Computed values

Rh2InSi (Pmmn) was studied in r²SCAN+rVV10, where its formation energy from the elements equals -0.68 eV/atom.
Mo$_2$Si (I4/mcm) was studied in revTPSS, where its formation energy from the elements equals -0.39 eV/atom.
Within r2SCAN, Ce2Y2O7 (Fd-3m) is found to have a formation energy from the elements of -3.62 eV/atom.
Within r2SCAN, Rh4Zn3Sb (I4/mmm) is found to have a formation energy from the elements of -0.51 eV/atom.
ordered Hf$_{0.5}$Zr$_{0.5}$N (R-3m) was studied in r2SCAN, where its formation energy from the elements equals -1.94 eV/atom.
Within HSE06, CsNd$_2$CuS$_4$ (Cmcm) is found to have a formation energy from the elements of -1.83 eV/atom.
Within HSE06, Al$_2$WO$_6$ (P-31m) is found to have a formation energy from the elements of -2.63 eV/atom.
KLiS (P4/nmm) was studied in r²SCAN+rVV10, where its formation energy from the elements equals -1.44 eV/atom.
ZrPt$_8$ (I4/mmm) was studied in r²SCAN+rVV10, where its formation energy from the elements equals -0.54 eV/atom.
BaCa$_2$(AsO$_4$)$_2$ (R-3) was studied in r²SCAN+rVV10, where its formation energy from the elements equals -2.55 eV/atom.
Within r²SCAN+rVV10, NaC6H3O5N2·H2O (C2) is found to have a formation energy from the elements of -0.46 eV/atom.
Within r2SCAN, Nb$_4$BeC$_2$ (Cmcm) is found to have a formation energy from the elements of -0.55 eV/atom.
ThFe4Al8 (I4/mmm) was studied in r2SCAN, where its formation energy from the elements equals -0.35 eV/atom.
Within r2SCAN, Mg$_2$ZrSn (P4/mmm) is found to have a formation energy from the elements of -0.32 eV/atom.
Zn$_2$Sn$_3$O$_8$ (P6$_3$mc) was studied in r2SCAN, where its formation energy from the elements equals -1.71 eV/atom.
MgPd$_2$Cu (I4/mmm) was studied in r2SCAN, where its formation energy from the elements equals -0.48 eV/atom.
tetradymite (Bi2Te2S) (R-3m) was studied in vdW-DF-cx, where its formation energy from the elements equals -0.30 eV/atom.
Within r2SCAN, La$_4$Mg$_3$Ag$_{10}$ (Cmce) is found to have a formation energy from the elements of -0.29 eV/atom.
α-Nd$_2$S$_3$ was studied in r²SCAN+rVV10, where its formation energy from the elements equals -2.43 eV/atom. In the lab, it shows a formation enthalpy of -1191 kJ/mol (orthorhombic, 298 K).
HoAgTe$_2$ (P-42$_1$m) was studied in r²SCAN+rVV10, where its formation energy from the elements equals -1.06 eV/atom.
anglesite (PbSO$_4$) (Pnma) was studied in r²SCAN+rVV10, where its formation energy from the elements equals -1.64 eV/atom. In experiments on PbSO4 (Pnma), the formation enthalpy is -918.4 kJ/mol (BaSO4 type, 298 K).
La2Pt2In (P4/mbm) was studied in r2SCAN, where its formation energy from the elements equals -1.16 eV/atom.
Within r2SCAN, Pb2HfZrO6 (Cm) is found to have a formation energy from the elements of -2.73 eV/atom.
AgAlSnS$_4$ (I-4) was studied in r²SCANh, where its formation energy from the elements equals -0.73 eV/atom.